Q: What does DFT (LDA) give for the (010) facet of Sc-Ni-Zn compound Sc3NiZn2 (space group Cmmm, orthorhombic) (13.7 Å thin film) (remark: doubtful: it includes the strain energy of another functional's geometry)?
A: The surface energy is 1.58 J/m2.

Q: What does SevenNet-l3i5 (machine-learned potential) give for the (100) facet of Rh-Co compound RhCo2 (space group P4/nmm, tetragonal) (10.3 Å thin film)?
A: The surface energy is 2.24 J/m2.

Task: estimate the AM05 result for the (101) facet of Ta-Nb-Ru compound Ta2Nb2Ru (space group I4/mmm, tetragonal) (9.4 Å thin film) (remark: doubtful: it includes the strain energy of another functional's geometry).
Answer: surface energy 3.19 J/m2

Q: What does r2SCAN+D3(BJ) give for a (11-20)-oriented ZnCd4S4Te surface (space group R3m, rhombohedral) (8.3 Å thin film)?
A: The surface energy is 0.42 J/m2.

Task: estimate the rev-vdW-DF2 result for the (11-20) surface of InAl3P2As2 (space group R3m) (8.0 Å film) (remark: doubtful: it includes the strain energy of another functional's geometry).
Answer: surface energy 0.86 J/m2

Task: estimate the HSEsol result for the (11-20) facet of yttrium nitride Y5N (space group R-3m, rhombohedral) (3.5 Å thin film) (remark: doubtful: it includes the strain energy of another functional's geometry).
Answer: surface energy 1.17 J/m2

Q: What does PET-MAD-S 1.6 (machine-learned potential) give for the (110) facet of Ag-In-Sn compound Ag3In2Sn2 (space group C2/m, monoclinic) (9.0 Å thin film)?
A: The surface energy is 0.50 J/m2.

Q: What does DFT (LDA) give for the (101) facet of Sr-Ir-Au compound Sr4IrAu (space group P4/mmm, tetragonal) (8.5 Å thin film) (remark: doubtful: it includes the strain energy of another functional's geometry)?
A: The surface energy is 0.74 J/m2.